{"formula": "SnHfSi₂O₈", "sg": "Cm, #8", "xc": "HSE06 hybrid DFT", "theoretical band gap [eV]": 4.88}